* InTe (Fm-3m), -2.4% biaxial strain in the (111) plane: hybrid DFT (HSE06) strain energy 5.995 meV atom⁻¹
* Ba2NbO6Sn (No. 225): MACE-MPA-0 (machine-learned potential) lowest optical-branch frequency at the BZ center (negative for an imaginary mode) 46.83 cm⁻¹